With Stillinger-Weber (force field), we obtain for Cd4S2TeSe (space group Pmm2) (Pm order with 62% unlike pairs) an E_rel (reference: Pm ordering, 46% unlike pairs) of 2.174 meV per atom.